Calculated properties

[DFT (r2SCAN)] DyCo0.75Ru0.25Si (Pnma), random alloy: average magnitude of the spin magnetic moment in the Co atomic spheres (without 4f moments) = 0.93 Bohr magnetons, average magnitude of the spin magnetic moment in the Ru atomic spheres (without 4f moments) = 0.06 Bohr magnetons